Q: What does HSE12 give for Ag3CdHg2P3S12 in C2 (remark: doubtful: it includes the strain energy of another functional's geometry)?
A: The ΔH_mix relative to AgHgPS4 (I-4) and AgCdPS4 (I-4) is -0.091 meV per atom.